Calculated properties

compound, case, theory, remark, BE(C 1s) − BE(C 1s of C bonded to 3 H and one C in Hf(NEtMe)4 gas) [eV], initial-state part of the C 1s shift (relative to C bonded to 3 H and C in gaseous Hf(NEtMe)4) [eV], final-state (screening) part of the C 1s shift (relative to C bonded to 3 H and C in gaseous Hf(NEtMe)4) [eV]
"hydroxylated α-cristobalite SiO₂(101) (single silanols, 4.9 OH/nm²)", "C atom (in C6H17HfN2; bonded to 3 H and C; one of 2 alike) of the adsorbed product of the step O-Hf(NEtMe)3* + H2 → O-HfH(NEtMe)2* + HNEtMe (earlier: Hf(NEtMe)4 binds at O-H and loses NEtMe as HNEtMe), coverage 0.61 per nm²", r2SCAN ΔSCF on r2SCAN+rVV10 geometries, not checked against measurements; the product may have lower forms, -0.36, 0.23, -0.59